DFT results

Task: estimate the DFT (PBE) result for Mg4NiCu in P6222.
Answer: net moment 0.00 μB per atom